Simulation summary

At the r2SCAN+rVV10 level, Tl3Bi3PaS8 in R-3m, No. 166 shows an energy of formation of -0.8 eV/atom.

According to r2SCAN meta-GGA, Y3Zr in P-6m2, No. 187 has an electrons outside the atoms per formula unit of 0.05.

At the r2SCAN+U level, Bi3CoO6 in Cmc21 shows a net moment of 0.0 μB/atom.

At the r2SCAN+rVV10 level, C3H5LiO2 (lithium propionate) in P21/c, No. 14 shows an elastic constant (C46) of 2.3 GPa.

At the r2SCAN+rVV10 level, (H3O)ClO4 in P21/c shows a volume of 10 Å³/atom.

According to r2SCAN meta-GGA, RbMgInF6 in Imma, No. 74 has an electrons per atom (filled shells, F 2p) of 5.7 and a band centre from the valence band top (filled shells, F 2p) of -1.52 eV.

At the r2SCAN meta-GGA level, LaMnNiC2 in I-4m2, No. 119 shows a field gradient Vzz (La) of -18.0 ×10²¹ V/m², a field gradient's asymmetry (La) of 0.00, a quadrupole coupling size (La) of 89.5 MHz, a highest NQR line (La) of 19.2 MHz, a field gradient Vzz (Mn) of 1.71 ×10²¹ V/m² and a field gradient's asymmetry (Mn) of 0.00.

At the HSE06 hybrid DFT level, Ba3YRu2O9 in P-3m1, No. 164 shows a calculated band gap of 0.0 eV.

At the r2SCAN meta-GGA level, Sr5Ag4In in P4/mmm shows a permittivity at 633 nm (ε1) of -1.2 and a permittivity at 633 nm (ε2) of 7.8.

At the r2SCAN meta-GGA level, ThCo3 in R-3m, No. 166 shows a volume of 15 Å³/atom.

According to r2SCAN meta-GGA, Sc3Pd2Ag3 in P-62m, No. 189 has a states at the Fermi level per eV per atom of its element (Sc 3d) of 1.18, a states at the Fermi level per eV per atom of its element (Pd 4d) of 0.10 and a states at the Fermi level per eV per atom of its element (Ag 4d) of 0.049.

At the r2SCAN meta-GGA level, RaBe2P2 in I4/mmm, No. 139 shows an energy above hull of 0.0 meV/atom, a cohesive energy of 3.95 eV/atom, a density of 5.37 g/cm³ and a formation energy with spin-orbit coupling of -0.788 eV/atom.

According to r2SCAN+rVV10, (O2)Sb(Cl2)F6 in P-1, No. 2 has an elastic constant (C11) of 23.2 GPa, an elastic constant (C12) of 12.2 GPa, an elastic constant (C13) of 10.4 GPa, an elastic constant (C22) of 24.3 GPa, an elastic constant (C23) of 15.4 GPa and an elastic constant (C33) of 15.7 GPa.

At the HSE06 hybrid DFT level, CsCoF6 in C2/m, No. 12 shows a calculated least direct gap of 3.10 eV.

At the r2SCAN meta-GGA level, Sc3Au4Zn2 in Amm2 shows a unscreened plasma energy of free electrons of 3.48 eV, a least unscreened plasma energy over polarisations of 2.79 eV, a lowest plasmon of 11.92 eV, a plasmonic quality −ε1/ε2 at 633 nm of 0.27, a sunlight absorbed by an opaque piece of 39 % and a daylight through a 10 nm film of 27 %.

At the r2SCAN+rVV10 level, the Mössbauer signal from 189Os nuclei in TlOsOCl4 in C2/m, No. 12 shows an isomer shift against a source of ¹⁸⁹Ir (Os) of 0.22 mm/s.

According to r2SCAN+rVV10, Tl2AgCaBr5 in Cmc21, No. 36 has an energy above hull of 13 meV/atom, a cohesive energy of 3.24 eV/atom, a density of 5.73 g/cm³ and a formation energy with spin-orbit coupling of -1.250 eV/atom.

At the r2SCAN+rVV10 level, BaSr3Bi2O in I4mm, No. 107 shows an elastic constant (C11) of 81.4 GPa, an elastic constant (C12) of 24.5 GPa, an elastic constant (C13) of 20.9 GPa, an elastic constant (C33) of 56.0 GPa, an elastic constant (C44) of 21.1 GPa and an elastic constant (C66) of 38.2 GPa.

According to r2SCAN meta-GGA, InTi4N3 in P63/mmc, No. 194 has a states at the Fermi level per eV per atom of its element (In 5s) of 0.003, a states at the Fermi level per eV per atom of its element (In 5p) of 0.027, a states at the Fermi level per eV per atom of its element (Ti 3d) of 0.42 and a states at the Fermi level per eV per atom of its element (N 2p) of 0.020.

According to r2SCAN with spin–orbit coupling, C8H20N6O4S2 in P-1 has a valence spin splitting of 0.00 meV, a valence spin splitting coefficient α of 0.00 eV Å, a conduction spin splitting of 0.00 meV and a conduction spin splitting coefficient α of 0.00 eV Å.

At the r2SCAN meta-GGA level, La2Ag5Ga3 in Ibam, No. 72 shows a states at the Fermi level of 0.61 per eV per atom.

According to r2SCAN meta-GGA, Ba3Rh8B6 in Fmmm has a states at the Fermi level per eV per atom of its element (Ba 5d) of 0.13, a states at the Fermi level per eV per atom of its element (Rh 4d) of 0.27 and a states at the Fermi level per eV per atom of its element (B 2p) of 0.25.

According to r2SCAN meta-GGA, Zr8Ag in I4/mmm has a permittivity at 633 nm (ε1) of -5.1 and a permittivity at 633 nm (ε2) of 16.

According to r2SCAN+U, BaSrBiFeO6 in F-43m, No. 216 has a density of 7.08 g/cm³.

At the r2SCAN meta-GGA level, CaMg2Pt in Pnma, No. 62 shows a states at the Fermi level per eV per atom of its element (Ca 3d) of 0.52 and a states at the Fermi level per eV per atom of its element (Pt 5d) of 0.15.

According to r2SCAN+rVV10 shifted to the HSE06 gap, SrCa2Se3 in Immm, No. 71 has an onset of direct absorption at 1 per μm of 3.78 eV, a calculated onset above band gap of 0.79 eV, an onset of direct absorption at 10 per μm of 3.96 eV, a direct absorption at 589 nm of 0.00 per μm and an efficiency of an ideal solar cell 0.5 μm thick by direct absorption of 0.3 %.

According to r2SCAN+rVV10, Tl2DyGaI6 in R3, No. 146 has a nearest neighbours (Dy–I) of 3.00 Å, a nearest neighbours (Ga–I) of 3.17 Å and a nearest neighbours (Tl–I) of 3.47 Å.

According to r2SCAN meta-GGA, TaSi in P213, No. 198 has a mean Bader basin volume (Ta) of 14.8 Å³ and a mean Bader basin volume (Si) of 16.8 Å³.

According to r2SCAN+U, NaPuVF6 in P-31c, No. 163 has an energy above hull of 70 meV/atom, a density of 5.40 g/cm³ and a formation energy with spin-orbit coupling of -3.454 eV/atom.

According to r2SCAN meta-GGA, SrAuIn in P-62m, No. 189 has a states at the Fermi level per eV per atom of its element (Sr 4d) of 0.57, a states at the Fermi level per eV per atom of its element (Au 5d) of 0.072, a states at the Fermi level per eV per atom of its element (In 5s) of 0.036 and a states at the Fermi level per eV per atom of its element (In 5p) of 0.68.

According to r2SCAN+U, CsTi3Si2O(PO4)6 in C2/c, No. 15 has an electron density of states mass of 12 m_e, an effective density of conduction states at 300 K of 1.1e+21 per cm³, a distance to the next conduction band of its spin of 0.00 eV, a distance to the conduction bottom of the other spin of 0.02 eV, a hole density of states mass of 12 m_e and an effective density of valence states at 300 K of 1.1e+21 per cm³.

At the r2SCAN+U level, Ca2Mn(AsO4)2·2H2O in P-1 shows a calculated band gap of 3.2 eV.